PET-OMat-S (machine-learned potential) gives orthorhombic Mn1 O1 S1 Sr1 [Pmmm] (remark: without LO-TO splitting) a highest Γ-point phonon frequency of 414 cm-1.